DFT results

ZrPdPb (space group F-43m, No. 216), fixed TiPdPb cell / HSE06 / calculated band gap: 0.6 eV